Simulation summary

r2SCAN molecular dynamics run on initially bare cubic TaN(100), then modified (N replaced by 3 F: 2.6 per nm²), recoil ejection of F from the surface, kick along the outward normal to the F atom, which has 1 F-Ta bond to the surface and is outermost, 0.77 nm² cell at 0 K, one trajectory after a recoil of 6.487 eV (remark: the fragment may still share charge with the slab where its flight was stopped) finished: highest force resisting the escape of F from the surface = 3.71 eV/Å, outward normal displacement of F at peak force = 0.53 angstrom, ejection angle from the surface normal as the F clears the surface = 5 degrees, E_kin,∥(F) on clearing the surface = 0.01 eV, slab kinetic energy as the F atom clears the surface = 0.08 eV, maximum atomic displacement in the slab as the F atom clears the surface = 0.27 angstrom
r2SCAN+rVV10 run on Gd-doped polar orthorhombic HfO2 (Pca2₁) with Gd on 12.5% of cation sites and charge-compensating vacancies on 3.12% of O sites, (001) film at -2% biaxial strain, one quasi-random Hf28Gd4O62 cell, lowest unconstrained path found for polarization reversal in 32 formula units (remark: the saddle is unconfirmed; 4f levels left out) finished: volume per cation site at the transition state = 33.07 Å^3, calculated energy gap (at the transition state) = 4.45 eV